At the PBEsol level, the (110) face of AlMn$_2$Si in No. 123 (8.1 Å film) shows a near-Fermi-level density of states (DOS, window half-width ≈ 0.2 eV) of 0.638 states/eV per atom, a spin polarization P close to the Fermi level of -37.37 % and a highest spin magnetic moment among all atomic sites of 2.267 μB.
At the optB88-vdW level, a (100)-oriented slab of Al$_2$Ni (about 8 Å thick ({100} on the underlying tetragonal axes), with Ga for the outermost Al) (remark: doubtful) shows a near-Fermi-level density of states (DOS, window half-width ≈ 0.2 eV) of 0.366 states/eV per atom.
At the r2SCAN level, the (100) surface of VPd in P4/nmm (13.8 Å film) shows a mean nearest-neighbour distance of 2.521 Å, a film thickness (nucleus to nucleus) of 12.36 Å and a shortest interatomic distance of 2.374 Å.
According to PET-OMAD-S (machine-learned potential), Pd$_8$W in No. 139 has a mean atomic volume of 15 A^3/atom.
According to HSEsol, the (11$\bar{2}$0) face of CrLa$_2$O$_6$Zn in No. 148 (11.1 Å film) has a conduction band minimum below the vacuum level of 4.3 eV.
According to PBEsol, Sr at the K position (Sr$_\text{K}$) in CuF$_6$K$_2$Ni in No. 139 (1 in 6) has a net spin magnetization integrated over the cell of 4 μB and a highest spin magnetic moment among all atomic sites of 1.459 μB.
At the r2SCAN level, the (010) face of Ag$_2$GaS$_3$ in No. 9 (12.0 Å film) shows a mean nearest-neighbour distance of 2.312 Å, a film thickness (nucleus to nucleus) of 10.61 Å and a shortest interatomic distance of 2.181 Å.
According to PET-OMAD-S (machine-learned potential), the (010) face of Ba$_3$Mg$_2$Sr$_3$ in No. 71 (8.9 Å film) has a surface formation energy of 0.3 J/m2.
According to r²SCAN+SOC, Hf substituting for In in InGaB2P4 in Amm2 (1 in 4) (remark: doubtful: it includes the strain energy of another functional's geometry) has a substitutional energy of -0.3 eV.
According to PBEsol, As at the Ge position (As$_\text{Ge}$) in half-Heusler CoGeV (1 in 8) has a substitutional energy of 0.1 eV.
At the rVV10 level, F$_7$In$_3$Se in No. 156 shows an electron effective mass of 0.52 m_e.
According to HSE06, the (110) surface of IrCo2Al in P4/mmm (9.2 Å film) has a near-Fermi-level density of states (DOS, window half-width ≈ 0.2 eV) of 0.256 states/eV per atom, a spin polarization P close to the Fermi level of -13.54 % and a highest spin magnetic moment among all atomic sites of 1.915 μB.
According to r²SCAN+rVV10, At$_5$K$_4$Na in No. 166 has a mean atomic volume of 44 A^3/atom.
At the PBEsol level, a neutral Ge-on-Ga antisite in LaZn2GaGe in P4/nmm (40-atom cell, from the pure elements) shows a formation energy of 0.3 eV.
At the PBEsol level, Al$_3$NbNi$_2$ in No. 123 shows a near-Fermi-level density of states (DOS, window half-width ≈ 0.4 eV) of 0.412 states/eV per atom.
According to PET-MAD-S 1.6 (machine-learned potential), C$_4$SiTaZr$_2$ in No. 156 has a G$_H$ of 74.27 GPa, a Hill Young's modulus E$_H$ of 194.7 GPa, an elastic stiffness constant C$_{11}$ of 276.8 GPa, an elastic stiffness constant C$_{12}$ of 102.1 GPa, an elastic stiffness constant C$_{13}$ of 117.0 GPa and an elastic stiffness constant C$_{33}$ of 321.5 GPa.